Relaxed structures from a DFT study of the gas-phase protolysis PtCl2(CO)2 + CH3CH2OH → Pt(CH3CH2O)Cl(CO)2 + HCl

They can include metastable forms and fragments. Learned potentials proposed many of the starting structures.

A free molecule (4 C, 1 Cl, 5 H, 3 O and 1 Pt atoms, singlet), relaxed in ωB97X-D3(BJ):
14
pbc="F F F"
Pt 1.131 0.906 0.263
C -1.702 -1.237 0.088
H -2.472 -0.506 -0.209
H -2.172 -2.232 0.15
H -1.336 -0.972 1.093
C -0.558 -1.243 -0.916
H 0.201 -1.988 -0.626
H -0.937 -1.533 -1.913
O 0.017 0.039 -1.095
C 0.68 2.46 -0.756
O 0.384 3.351 -1.382
C 2.252 1.752 1.544
O 2.923 2.215 2.329
Cl 1.589 -1.012 1.429

The reactants' complex (4 C, 2 Cl, 6 H, 3 O and 1 Pt atoms, singlet), relaxed in ωB97X-D3(BJ):
16
pbc="F F F"
Pt 1.912 0.61 0.342
C 1.377 1.201 2.065
O 1.074 1.524 3.104
C 1.092 2.015 -0.671
O 0.639 2.847 -1.283
Cl 2.634 -0.209 -1.677
Cl 2.88 -1.141 1.446
C -1.921 -0.574 0.41
H -1.393 0.179 1.017
H -2.81 -0.095 -0.028
H -2.253 -1.383 1.079
C -1.017 -1.117 -0.679
H -1.542 -1.901 -1.255
H -0.115 -1.579 -0.236
O -0.648 -0.039 -1.541
H 0.089 -0.338 -2.091
